With HSE06, we obtain for an Y substitutional on Hf neighboring a Sn substitutional on Hf in m-hafnia (charge +1, spin 1, about C1 symmetry, nucleus: O with 3 Hf at 2.05 to 2.21 Å, 2.59 Å from the atom with the most spin) an atomic p spin population ρ$_{p}$ (PAW sphere) of 0.089 electrons.
With rev-vdW-DF2 with HSE06 band edges, we obtain for a Co substitutional on Si in silicon carbodiimide nitride (Aea2) (with the pure elements as reservoirs) (remark: not checked against measurements) a midgap formation energy of 4.73 eV and a thermodynamically stable charge state at E$_{F}$ = E$_{VBM}$ + E$_{g}$/2 of -1 e.
Calculations on a Ga atom (bonded to 5 O; 3.97 Å from the defect) at interstitial H (charge +1; as a hydroxyl; nearest metals Ga at 2.4 Å, In at 2.5 Å, In at 2.8 Å, In at 2.9 Å and In at 3.0 Å) in amorphous In-Ga-Zn-O (In:Ga:Zn = 3:2:1) with r2SCAN (remark: not checked against measurements; a learned potential made the glass; without the cell's charged background, about 0.2 eV higher per unit of positive charge; with the core hole its sign may differ) yield an initial-state Ga 1s core-level binding energy shift relative to the Ga average in the defect-free film of 0.04 eV and a change in the atom's initial-state Ga 1s binding energy on introducing the defect of 0.06 eV.
Calculations on Sc on Ga's site next to interstitial N in wurtzite GaN (P63mc) (net spin 1 μB at charge +2 and 2 μB at charge +1) with DD-r2SCAN (remark: the carrier changes its orbital on the way; from an extrapolated curve; such barriers missed their lab check, and real ones can be far lower) yield an E$_{b}$,p (classical, CC diagram, q = +1 before capture) of 0.09 eV and a Marcus barrier height for hole trapping at the defect with charge +1 of 0.10 eV.
With DD-r2SCAN, we obtain for a N substitutional on O neighboring a Ca substitutional on Zr in monoclinic zirconium dioxide (in its lowest form at each charge) (remark: not checked against measurements) a minimum principal component of the elastic dipole tensor, charge state +3, Fermi level at the valence band maximum (positive for expansion) of 11.2 eV, a P$_{2}$ (principal elastic dipole components ordered P$_{1}$ ≤ P$_{2}$ ≤ P$_{3}$, positive = expansive), q = +3, E$_{F}$ = E$_{VBM}$ of 23.5 eV and an elastic dipole tensor, max. principal value (q = +3, E$_{F}$ at VBM, > 0 for expansion) of 25.3 eV.
With RPBE on r2SCAN+rVV10 geometries, we obtain for the Au(001)/P4mm-PbTiO$_{3}$(001)/Au(001) junction in short circuit (17 cation planes thick, ending in PbO, fcc Au strained to fit the film, abrupt single-domain model) (remark: not checked against measurements; the electrode is strained by up to 5.7%) an out-of-plane E-field in the film (negative if depolarizing) of -3.2 MV/cm.
Calculations on Fe-doped wurtzite AlN with Fe on 4.17% of cation sites (stress-free, one quasi-random Al46Fe2N48 cell, uniform polarization reversal through the layered hexagonal structure) with r2SCAN+rVV10 (remark: this method missed its lab check; real films switch at far lower fields) yield an intrinsic coercive field from the maximum slope of the switching path, forward of 31.3 MV/cm and an intrinsic coercive field from the maximum slope of the switching path, backward of 31.3 MV/cm.
With ωB97X-D3(BJ), we obtain for the activated complex through which Al(CH$_{3}$)$_{2}$Cl and BCl$_{3}$ exchange ligands in the gas phase to form Al(CH$_{3}$)Cl$_{2}$ and BCl$_{2}$CH$_{3}$ (singlet path) an Al···C separation in the bond undergoing cleavage of 1.99 Å, a Mayer bond order of the breaking Al–C bond of 0.89, a B···Cl separation in the bond undergoing cleavage of 1.83 Å, a Mayer bond order of the breaking B–Cl bond of 1.01, a length of the forming Al–Cl bond of 2.43 Å and a Mayer bond order between the bond-forming Al and Cl atoms of 0.41.
With RPBE at r2SCAN's lattice, we obtain for a Mg vacancy neighboring a B substitutional on Mg in magnesium oxide (charge -1, Cs symmetry, local vibrational mode: the 2nd highest of 4) (remark: its lab check passed, but had no case like this) a mode frequency (harmonic) of 1022 1/cm.
With r2SCAN, we obtain for N-vacancy defect near the interface between Al$_{2}$O$_{3}$ and GaN(0001) (0.9 Å into the GaN from interface 2, the N face, (000-1), of GaN against Al2O3) (remark: one site in one model; one charge is only metastable; the same calculation in HSE06 missed its lab check) a thermodynamic charge transition level ε(+1/0) referenced to the GaN valence band maximum of 2.75 eV and a thermodynamic charge transition level ε(0/-1) referenced to the GaN valence band maximum of 3.21 eV.
With r2SCAN+rVV10, we obtain for one Y atom on free-standing monolayer 1H-MoSe2 with a vacancy of one Mo and three of its Se neighbours (cut from the upper face) (where it lands from below) an atoms-in-molecules (AIM) charge on Y of 1.73 e, an atomic moment of yttrium by Hirshfeld analysis of 0.04 μB, a spin moment of the whole cell (N↑ − N↓) of 1 μB, a nearest-neighbour Y–Se distance of 2.69 Å and a nearest-neighbour Y–Mo distance of 3.01 Å.
Calculations on substitutionally Cl-doped Zn$_{2}$SnO$_{4}$ (P$_{4122}$) (6.25% of O sites, 3.1×10²¹ cm⁻³) (periodic array of neutral dopants, site beside 3 Zn and 1 Sn, at the undoped r2SCAN lattice, no spin-orbit coupling) with HSE06 on r2SCAN geometries (remark: this method missed its lab check) yield a calculated doping-induced band gap change between the host-like band edges of -0.215 eV.